Task: estimate the N12 result for the In(Pt)× defect (site 5 of 5) in FePt₁₂In₃ (P4/mmm) (periodic cell with 32 atoms).
Answer: DOS within ~0.4 eV of E_F 0.644 states/eV per atom, spin polarization near the Fermi level -10.13 %, net spin magnetic moment per cell 9.341 μ_B and largest local spin magnetic moment μ_spin 3.151 μ_B